Calculated properties

ordered In₀.₇₅Ga₀.₂₅N (Cm, no. 8) was studied in HSE06 (remark: doubtful: it includes the strain energy of another functional's geometry), where its InN–GaN mixing energy (P63mc endmembers as reference) equals 47.51 meV/atom.